Computed values

RPA@r²SCAN predicts that ScCuS2 (space group P-4m2) has a formation energy of -1.4 eV/atom.